Computed values

At the r2SCAN+rVV10 level, the reaction F* + H* → HF (ligand's removal by adsorbed hydrogen; following HF → F* + H*) on bare Ru(0001) facet (surface supercell of 1.01 nm²) shows a TS distance between the H and F atoms that become bonded of 1.28 angstrom, a TS bond length r(H–Ru), shortest of 3 bonds broken in the reaction of 2.03 angstrom, a TS bond length r(H–Ru), longest of 3 bonds broken in the reaction of 3.33 angstrom, a TS bond length r(F–Ru), shortest of 3 bonds broken in the reaction of 2.14 angstrom, a TS bond length r(F–Ru), longest of 3 bonds broken in the reaction of 3.83 angstrom and a lower bound on the TS imaginary frequency of 1147 cm-1.
According to r2SCAN+rVV10, the reaction O-H* + WF6 → O-WF5* + HF (first ligand exchange) on monoclinic HfO2(-111) ALD starting surface with 2.3 terminal hydroxyls and 2.3 bridging hydroxyls (OH) per nm² (surface supercell of 1.31 nm²) (remark: other bonds change too; the saddle covers only part of the step) has a TS distance between the H and F atoms that become bonded of 1.44 angstrom, a TS distance between the W and O atoms that become bonded of 2.04 angstrom, a TS bond length of the O–H bond that is cleaved of 1.04 angstrom, a TS bond length of the W–F bond that is cleaved of 3.10 angstrom and a lower bound on the TS imaginary frequency of 81 cm-1.
According to r2SCAN+rVV10, the reaction O-H* + O-MoF5* → (O)2MoF4* + HF (later ligand exchange; following O-H* + MoF6 → O-MoF5* + HF; the grafted Mo is bonded to one O of the surface) on hydroxylated α-Al2O3(0001) with 15.3 bridging OH/nm² (surface supercell of 1.37 nm²) has a TS distance between the H and F atoms that become bonded of 1.09 angstrom, a TS distance between the Mo and O atoms that become bonded of 1.98 angstrom, a TS bond length of the O–H bond that is cleaved of 1.27 angstrom, a TS bond length of the Mo–F bond that is cleaved of 2.26 angstrom and a lower bound on the TS imaginary frequency of 457 cm-1.